Computed values

Within transition-state theory on optB88-vdW//r²SCAN+rVV10, the reaction N-H* + Ru(EtCp)2 → N-Ru(EtCp)* + EtCpH (Ru(EtCp)2 = bis(ethylcyclopentadienyl)ruthenium) at a full inhibitor layer of pinacolborane (bound by HBpin + H* → BC6H12O2* + H2; 1.7 per nm²) on amorphous Si₃N₄ with 4.3 NH₂ and 4.3 NH per 100 Å² of surface (at a gas pressure of 10 Pa, in a 1.16 nm² simulation cell) (remark: not checked against measurements; its edge-sharing tetrahedra may be unusually reactive; one patch of a glass that a learned potential made; the slab has a lower form; with estimated vibrations) is found to have a log₁₀ of the net reaction rate per surface site (s⁻¹) at 150 °C, side reactions ignored of -21.8, a log₁₀ of the net reaction rate per surface site (s⁻¹) at 250 °C, side reactions ignored of -16.9 and a log₁₀ of the net reaction rate per surface site (s⁻¹) at 350 °C, side reactions ignored of -13.7.
Within optB88-vdW//r²SCAN+rVV10, MoCl5 adsorbed on a full inhibitor layer of butanethiol (bound by BuSH + OH* → C4H9S* + H2O; 5.8 per nm²), less one molecule per cell, on hydroxylated hexagonal La2O3(0001), with 10.0 OH per nm² (1.20 nm² cell) (remark: not checked against measurements; the slab has a lower form; the surface has many forms, and lower ones may exist) is found to have an energy of molecular adsorption, with negative values meaning bound of -1.04 eV.
The reaction Ru(chd)(CO)3 → Ru(chd)(CO)2* + CO* (Ru(chd)(CO)3 = tricarbonyl(1,3-cyclohexadiene)ruthenium) at a full inhibitor layer of acetylacetone (enol) (bound by Hacac → C5H7O2* + ½ H2; 2.7 per nm²), less one molecule per cell, on clean (111) facet of Cu (cell footprint 1.48 nm²) was studied in rev-vdW-DF2//r²SCAN+rVV10 (remark: not checked against measurements; the inhibitors move aside, over an unknown barrier), where its ETS relative to the separated reactants equals -0.21 eV, its barrier height measured from the adsorbed state equals 0.56 eV, its inhibitor-induced shift in transition-state energy (inhibited minus uninhibited surface, each at its best site) equals 0.22 eV and its final-state energy with products adsorbed, relative to reactants at infinite separation equals -1.01 eV.
The reaction Ru(EtCp)(NC4H4) → C11H12NRu* + H* (by C-H scission, on the surface's metal atoms; Ru(EtCp)(NC4H4) = (ethylcyclopentadienyl)(pyrrolyl)ruthenium) at a full inhibitor layer of butanethiol (bound by BuSH → C4H9S* + ½ H2; 5.6 per nm²) on bare TiN(100) (1.78 nm² cell) was studied in rev-vdW-DF2//r²SCAN+rVV10 (remark: not checked against measurements; a structure isn't fully relaxed; from a constrained structure, not a true saddle; the inhibitors move aside, over an unknown barrier; the reference layer relaxed to a lower form), where its ETS relative to the separated reactants equals 6.08 eV and its inhibitor-induced shift in transition-state energy (inhibited minus uninhibited surface, each at its best site) equals 6.36 eV.
The reaction O-[C3H9Si]* + Ru(EtCp)2 → O-Ru(EtCp)* + [C3H9Si]EtCp (Ru(EtCp)2 = bis(ethylcyclopentadienyl)ruthenium) at a full inhibitor layer of (dimethylamino)trimethylsilane (bound by SiMe3(NMe2) + H* → SiC3H9* + C2H7N; 3.1 per nm²) on OH-covered m-HfO₂(1̄11) (terminal hydroxyls: 2.3 nm⁻², bridging hydroxyls: 2.3 nm⁻²) (cell footprint 1.31 nm²) was studied in optB88-vdW//r²SCAN+rVV10 (remark: not checked against measurements; crowded by its periodic images; from a constrained structure, not a true saddle), where its barrier height measured from the adsorbed state equals 6.00 eV.
Within transition-state theory on optB88-vdW//r²SCAN+rVV10, MoO2Cl2 adsorbed on a full inhibitor layer of (dimethylamino)trimethylsilane (bound by SiMe3(NMe2) + H* → SiC3H9* + C2H7N; 2.8 per nm²), less one molecule per cell, on hydroxylated wurtzite ZnO(0001), with 5.6 bridging OH per nm² (1.44 nm² cell, gas at 10 Pa) (remark: not checked against measurements; the polar slab has an unscreened field; with estimated vibrations) is found to have a base-10 logarithm of the equilibrium fractional coverage of the intact adsorbate at 400 °C, without reactions of 0.0.
Within transition-state theory on ωB97M-V//r²SCAN+rVV10, the reaction Cl* + MoOCl4 → MoOCl5* (bound by one of its O in the place of that Cl) on (101) face of α-cristobalite (SiO₂) bearing 4.9 chlorine atoms per square nanometer (at a gas pressure of 10 Pa, in a 1.63 nm² simulation cell) (remark: r2SCAN+rVV10 missed its lab check on sticking probabilities; with estimated vibrations) is found to have an Arrhenius activation energy of the surface reaction starting from the adsorbed state at 250 °C of 1.68 eV, a log10(k/s⁻¹) from the adsorbed state at 250 °C of -4.8, a log10 of the rate constant of the reverse reaction in s⁻¹ at 250 °C of 3.8 and a log10(r_fwd / s⁻¹) per site at 250 °C, reverse reaction neglected of -13.2.
Within r²SCAN+rVV10, the reaction O-H* + HfCl4 → O-HfCl3* + HCl at a full inhibitor layer of ethanol (bound by EtOH + OH* → C2H5O* + H2O; 3.4 per nm²), less one molecule per cell, on Mo native oxide, modeled as a-MoO₃ with 4.1 OH/nm² (cell footprint 1.46 nm²) (remark: not checked against measurements; one patch of a glass that a learned potential made) is found to have a ΔE_rxn (separated reactants → separated products) of -0.01 eV.